First-principles data

tetragonal InTe (I4/mcm) (+2.4% uniaxial strain along [001]) was studied in DFT (PBEsol), where its ΔE vs. the undeformed cell equals 2.625 meV/atom and its applied uniaxial stress (σ > 0 for tension) equals 0.892 GPa.
Within r2SCAN meta-GGA, MnTiF₆ (R3̄, rhombohedral) is found to have a maximum spin magnetic moment on a single atom of 4.584 Bohr magnetons.
Within BEEF-vdW, ordered PbSnS₁.₅Te₀.₅ (Pmm2, orthorhombic) (-2.4% uniaxial strain along [100]) is found to have a volume of 29.4 Å³ per atom.
Zn₆SnSSe₆ (R3m, rhombohedral) was studied in r2SCAN meta-GGA, where its harmonic mean of the directional hole effective masses equals 2.140 mₑ.